DFT results

Si(111), with one F on each top Si atom, after adsorbing 10.4 F per nm², reaction HF(g) → F(surface) + 1/2 H2(g), 1.15 nm² cell; r2SCAN+rVV10 (remark: this method missed its lab check on metals; a rebuilt layer, which a real surface needn't reach); average reaction energy from zero to this coverage: -1.27 eV
bare TiN(100), ordered monolayer of the phosphonic acid C7H9O3P (R-PO(OH)2 → RPO3H* + ½ H2, R = benzyl), 4.48 molecules per nm², 2 per cell; BEEF-vdW on rev-vdW-DF2 geometries (remark: not checked against measurements); reaction energy per molecule relative to the uncoated surface and gas-phase molecules (negative = favorable): -2.74 eV; work function of the surface without the monolayer: 3.14 eV
amorphous 2:3:1 indium-gallium-zinc oxide, O atom (bonded to 1 In, 2 Ga and 1 Zn; 2.48 Å from the defect) at an O vacancy holding two H (charge 0; as two H on metals; the missing O was bonded to 2 In and 1 Ga; nearest metals Ga at 1.8 Å, In at 2.1 Å, In at 2.5 Å, Ga at 3.0 Å and Zn at 3.0 Å); LAK on r2SCAN geometries (remark: such values missed their lab check; a learned potential made the glass); nuclear quadrupole coupling constant C_Q of ¹⁷O: 1.73 MHz
α-cristobalite SiO2(101) with 4.9 single silanols per nm², band of the O-H stretch of weakly hydrogen-bonded OH bonded to Si (the higher in wavenumber of 2 such; 3 modes per cell) at the reacting site before the step O-H* + HfI4 → O-HfI3* + HI, 1.6 nm² cell; r2SCAN+rVV10 (remark: not checked against measurements); out-of-plane IR intensity per cell: 13 km/mol
rearranged form of amorphous Al2O3 with F, recoil ejection of AlF from the surface, kick along the outward normal to the group AlF as a whole with ligands that it shared with its neighbours, which has 3 Al-O and 1 F-Al bonds to the surface and whose Al lies 2.74 Å below the highest atom, 1.11 nm² cell at 0 K, one trajectory after a recoil of 20.1 eV, the departing fragment being the kicked atoms with any ligands that hung on them, less any that have broken away; r2SCAN molecular dynamics (remark: a learned potential made the glass); normal-component kinetic energy of the leaving fragment at 5.92 fs: 18.51 eV; normal-component kinetic energy of the leaving fragment at 12.05 fs: 16.12 eV; normal-component kinetic energy of the leaving fragment at 18.43 fs: 13.26 eV; normal-component kinetic energy of the leaving fragment at 24.96 fs: 10.33 eV; normal-component kinetic energy of the leaving fragment at 33.74 fs: 6.84 eV; normal-component kinetic energy of the leaving fragment at 43.86 fs: 3.97 eV
the gas-phase reaction ReMe(CO)5 → ReMe(CO)4 + CO; a collision-limit estimate on ωB97M-V//PBE0-D3(BJ) (remark: not checked against measurements); log₁₀ of the upper-bound high-pressure-limit rate coefficient in s⁻¹ at 200 °C: 1.5; log₁₀ of the upper-bound high-pressure-limit rate coefficient in s⁻¹ at 300 °C: 4.4; log₁₀ of the upper-bound high-pressure-limit rate coefficient in s⁻¹ at 400 °C: 6.5
bare Rh(111), ordered monolayer of the thiol C6H6S (R-SH → RS* + ½ H2, R = phenyl), 3.22 molecules per nm², 1 per cell; optB88-vdW on rev-vdW-DF2 geometries (remark: not checked against measurements); reaction energy per molecule relative to the uncoated surface and gas-phase molecules (negative = favorable): -2.25 eV
cobalt at the coherent interface between Rh(111) and Ru(0001), energetically most stable site, one solute per 0.75 nm², matched 1:1 in surface cells, 0° rotated, Ru at -0.6% and -0.6% strain; r²SCAN (remark: an idealized interface, with no sites tried inside the Ru); distance from the Co solute to the nearest Rh atom: 2.66 Å; Bader charge on the Co solute atom: 0.48 e; μ_Hirshfeld(Co solute): 2.11 μB; V_Voronoi of the Co solute: 13.5 Å^3